Computed values

According to r2SCAN+rVV10, C12H20N6O8S2Zn (space group C2/m) has a conduction-band effective mass at 6° from the c axis of 2.5 m_e, a b-axis electron effective mass of 6.0 m_e and an electron effective mass at 6° from the normal to the bc plane of 11 m_e. At the r2SCAN+rVV10 level, FrPo2Sc (space group P63/mmc) shows a me* in the ab plane of 0.57 m_e and an electron effective mass along [001] of 0.79 m_e. According to r2SCAN+U, Mg2V3O8 (space group P63mc) has a me* in the ab plane of 2.8 m_e. At the r2SCAN+U+rVV10 level, Br6I2Tl3W (space group P-1) shows an electron effective mass at 20° from [101] of 0.66 m_e, an electron effective mass at 17° from [10−1] of 1.4 m_e and an electron effective mass at 22° from [110] of 4.5 m_e. At the r2SCAN+U level, HgIn2UI6 (space group P1) shows an effective mass of electrons at an angle of 8° to the crystallographic a axis of 43 m_e. At the DFT-r2SCAN level, LuS3Y (space group Cmcm) shows a conduction-band effective mass along a of 0.36 m_e, an electron effective mass along [001] of 0.72 m_e and a b-axis electron effective mass of 0.81 m_e. According to r2SCAN+rVV10, Ag2ZnSiTe4 (space group I-42m) has a me* in the ab plane of 0.10 m_e and an electron effective mass along [001] of 0.16 m_e. At the r2SCAN+rVV10 level, CsPuS4Si (space group P-1) shows an electron effective mass at 5° from [1−10] of 3.3 m_e. At the DFT-r2SCAN level, Cs4IrO4 (space group C2/m) shows a b-axis electron effective mass of 2.4 m_e and an electron effective mass along [001] of 5.9 m_e. According to r2SCAN+rVV10, Bi2CrNa3Se6 (space group C2/m) has an electron effective mass at 10° from [101] of 0.92 m_e, a b-axis electron effective mass of 1.3 m_e and an electron effective mass at 12° from [10−1] of 1.9 m_e. At the r2SCAN+U level, BaC4Ce2FNaO12 (space group P63/mmc) shows a me* in the ab plane of 37 m_e. At the DFT-r2SCAN level, BiLuO4 (space group C2/c) shows a conduction-band effective mass at 4° from the c axis of 0.27 m_e, a b-axis electron effective mass of 0.33 m_e and an electron effective mass at 4° from the normal to the bc plane of 0.37 m_e.